Calculated properties

thermal ALD of TiSi2 on Si/Ti-terminated C54-TiSi2(131) (axes a < b < c) from TiBr4, then SiHCl3, then H2, doses: 10 Pa for 2 s then 100 Pa for 10 s then 100 Pa for 10 s, with 5 s purges / a mean-field microkinetic model on r2SCAN+rVV10//rev-vdW-DF2 (worse than guessing on published processes) (remark: this model missed its lab check; some by-products' volatility is assumed; etching; that may be false, as this functional puts deposition too far uphill) / net growth per cycle of silicon at a deposition temperature of 400 °C: -0.40 atoms/nm² / net growth per cycle of titanium at a deposition temperature of 400 °C: -0.20 atoms/nm²